DFT results

SevenNet-0 (machine-learned potential) run on Cu₂HgSe₂SnTe₂ in Fmm2, orthorhombic finished: bulk modulus K = 45 GPa
DFT-r2SCAN run on NiRhZn₂ in P4/mmm, tetragonal (remark: without LO-TO splitting) finished: ω_max(Γ) = 276 cm⁻¹
r²SCAN+D3(BJ)+SOC run on Ru₆TiW in P-6m2, hexagonal finished: density of states within about 0.2 eV of the Fermi energy = 1.137 states/eV per atom
AM05 run on Ta3Nb5AlGaGe2 in P1 finished: V/N = 16.7 Å^3/atom
DFT (LDA) run on CrSe₄Te₂W₂ in P3m1, trigonal (remark: not the ground state; doubtful) finished: electron band mass = 1.65 m_e
DFT-r2SCAN run on Cd₂HgMgS₄ in Pm, monoclinic, uniaxial [001] strain of -2.4% finished: maximum first-shell Mg–neighbour separation r_max = 2.466 angstrom, average lateral strain = 0.851 %
SevenNet-0 (machine-learned potential) run on F₆MgSi in Fm-3m, cubic finished: G_VRH = 44.30 GPa, isotropic Young's modulus in the Voigt–Reuss–Hill (VRH) scheme = 113.8 GPa, second-order elastic constant C11 = 192.1 GPa, second-order elastic constant C12 = 36.11 GPa, second-order elastic constant C44 = 29.75 GPa, ν (Hill average) = 0.285
DFT-r2SCAN run on Al₂Cu₂Pd₂TaTi in P-4m2, tetragonal finished: phonon-limited in-plane resistivity ρ_ab at 300 K = 33.71 μΩ cm, c-axis ρ_e-ph at 300 K = 35.87 μΩ cm, dimensionless electron–phonon coupling λ_el-ph = 0.349, electron mean free path at 300 K = 5.862 nm
MACE-MPA-0 (machine-learned potential) run on Hg₅MgS₄Te₂ in P3m1, trigonal finished: ΔH_f = -0.33 eV per atom
DFT-PBEsol run on Al₄N₅Sc in I-4m2, tetragonal, uniaxial [100] strain of -1.5% finished: strain energy = 2.211 meV per atom, uniaxial normal stress (compression negative) = -4.171 GPa
DFT-PBEsol run on AsNbRu in F-43m, cubic finished: static dielectric constant ε_0 = 36.0
DFT-r2SCAN run on AgBaGa₂In in Imm2, orthorhombic finished: ρ(300 K) = 20.3 μΩ cm
MN12-SX run on HgSe₄SiTl₂ in I-42m, tetragonal, under biaxial strain of +1.5% in the (100) plane finished: computed smallest direct gap = 1.900 eV
DFT (LDA) run on Cl₂Cs₂F₄Ti in C2/m, monoclinic, under 1 GPa pressure finished: V/N = 19.9 Å^3/atom
DFT-r2SCAN run on Cl₄CuNa₃ in I-42m, tetragonal finished: bulk modulus K = 24 GPa
DD-RSH-CAM run on Cd₅HgS₃Se₃ in P3m1, trigonal finished: computed band-gap energy = 1.59 eV
DFT-PBEsol run on CCr₃ in Immm, orthorhombic finished: lowest zone-centre optic mode frequency (negative when imaginary) = 202.1 cm⁻¹
DFT-r2SCAN run on In2AlGaN3As in Cm finished: average distance between Ga and its 3 nearest neighbours = 1.999 angstrom, average distance between Al and its 3 nearest neighbours = 1.951 angstrom
DFT (LDA) run on CuScSi in P-62m, hexagonal finished: density of states within about 0.2 eV of the Fermi energy = 0.194 states/eV per atom
DFT-HSE06 run on KMg2InSe2S2 in Fmm2 finished: V/N = 27.7 Å^3/atom
MGGAC run on Sn4S7Se in R3m (remark: doubtful) finished: orientationally averaged effective hole mass (harmonic average) = 0.997 m_e
DFT-PBEsol run on Zn3TeS2 in I212121, +3% biaxial strain in the (001) plane, other dimensions held finished: direction-averaged in-plane stress σ_ip (positive for tension) = 4.152 GPa
PET-OMat-S (machine-learned potential) run on Al₃Ga₄N₇ in R3m, rhombohedral, at the lattice parameters of Sc₄Al₃N₇ (remark: without LO-TO splitting) finished: ω_max(Γ) = 638 cm⁻¹
SevenNet-l3i5 (machine-learned potential) run on Ni₂ScZr in Fm-3m, cubic finished: V/N = 16.4 Å^3/atom
DFT-PBEsol run on Ag₂BaGe₃ in P6/mmm, hexagonal finished: Drude ħω_p (rms average over x, y and z) = 6.991 eV, ω_p (basal plane) = 7.104 eV, Drude ħω_p (c-axis component) = 6.757 eV, (ρλ)_avg over directions = 11.04 10⁻¹⁶ Ω m², ρλ figure of merit for basal-plane transport = 10.88 10⁻¹⁶ Ω m², product of resistivity and electron mean free path along the c direction = 11.37 10⁻¹⁶ Ω m²
DFT-PBEsol run on AlIn₄N₅ in R3m, rhombohedral, -4.5% [1-100] uniaxial strain, lateral dimensions fixed (remark: without LO-TO splitting) finished: ω_max(Γ) = 774 cm⁻¹
DFT-r2SCAN run on AuCuHgS₄Sn in I-4, tetragonal finished: lowest zone-centre optic mode frequency (negative when imaginary) = -37.61 cm⁻¹
DFT-HSE06 run on MoP₂ in Cmc2₁, orthorhombic, under biaxial strain of -2% in the (100) plane finished: density of states within about 0.2 eV of the Fermi energy = 0.134 states/eV per atom, strain energy = 16.64 meV per atom, direction-averaged in-plane stress σ_ip (positive for tension) = -9.568 GPa
PET-OMAD-S (machine-learned potential) run on Al₅P₄Sb in Imm2, orthorhombic, at the lattice parameters of Ga₅P₄Sb finished: lowest zone-centre optic mode frequency (negative when imaginary) = 67.70 cm⁻¹
DFT-r2SCAN run on Cu₃SSeTl in C2/m, monoclinic (remark: doubtful) finished: electron band mass = 0.36 m_e
r²SCAN0 run on HgZn4S5 in I-4, +0.8% biaxial strain in the (001) plane finished: computed band-gap energy = 3.46 eV
DFT (LDA) run on 1T-TiTe2 in P-3m1, +1.5% uniaxial strain along [1-100] (remark: without LO-TO splitting) finished: ω_max(Γ) = 275 cm⁻¹